Computed values

When monoclinic (P21/c) ZrO2 with Gd on 6.25% of the cation sites, Ga on 6.25% of the cation sites and compensating vacancies on 3.12% of the O sites (stress-free, one quasi-random Zr28Gd2Ga2O62 cell) is calculated with HSE06 on r2SCAN+rVV10 geometries (remark: not checked against measurements; 4f levels left out), the highest occupied level relative to that of the polar Pca2_1 phase, aligned at the anions is -0.06 eV and the CBM position referenced to the CBM of the polar Pca21 phase, using anion alignment is 0.17 eV.

We ran HSE06 on r2SCAN+rVV10 geometries on tetragonal ZrO₂ in P42/nmc with Gd at 12.5% and Ti at 6.25% of the cation sites and O vacancies at 3.12% of the O sites for charge neutrality (stress-free, one quasi-random Zr26Gd4Ti2O62 cell) (remark: not checked against measurements; the polar phase is strongly distorted; 4f levels left out) and found that its highest occupied level relative to that of the polar Pca2_1 phase, aligned at the anions is -0.10 eV and its CBM position referenced to the CBM of the polar Pca21 phase, using anion alignment is 0.32 eV.

When monoclinic (P21/c) ZrO2 with Er on 18.8% of the cation sites and compensating vacancies on 4.69% of the O sites (stress-free, one quasi-random Zr26Er6O61 cell) is calculated with HSE06 on r2SCAN+rVV10 geometries (remark: not checked against measurements; the polar phase is strongly distorted; a more distorted form of the stress-free polar phase is lower; 4f levels left out), the highest occupied level relative to that of the polar Pca2_1 phase, aligned at the anions is -0.07 eV and the CBM position referenced to the CBM of the polar Pca21 phase, using anion alignment is 0.02 eV.

We ran HSE06 on r2SCAN+rVV10 geometries on La,Nb co-doped antipolar orthorhombic Pbca ZrO₂ with 3.12% La and 3.12% Nb on the cation sites (stress-free, one quasi-random Zr30LaNbO64 cell) (remark: not checked against measurements) and found that its highest occupied level relative to that of the polar Pca2_1 phase, aligned at the anions is -0.06 eV and its CBM position referenced to the CBM of the polar Pca21 phase, using anion alignment is -0.03 eV.